- amorphous SiO2 with 4.1 F per nm², O atom (in C4H12HfO4; bonded to C and Hf; one of 3 alike) of reacted Hf(OMe)4 (split into C3H9HfO3 (on O) and CH3O (on Si)), coverage 0.69 per nm²: PBEsol ΔSCF on r2SCAN+rVV10 geometries (remark: its lab check passed, but had no case like this; one small patch, and a learned potential made the glass; the surface is metastable, as it has a lower form; other products may be lower) O 1s binding energy (referenced to the vacuum level of the adsorbate-free surface, calibrated to one measured line) 536.95 eV, O 1s binding energy shift relative to the substrate peak -1.83 eV
- bare monoclinic HfO2(-111), surface O atom (bonded to H and 2 Hf; donating an H bond to F; 0.1 Å above the adsorbate-free surface's top heavy atom) beside reacted HF (split into F (on Hf) and H (on O)), coverage 0.76 per nm²: HSE06 ΔSCF on r2SCAN+rVV10 geometries (remark: its lab check passed, but had no case like this; other products may be lower) O 1s binding energy (referenced to the vacuum level of the adsorbate-free surface, calibrated to one measured line) 536.80 eV, O 1s binding energy shift relative to the substrate peak 1.32 eV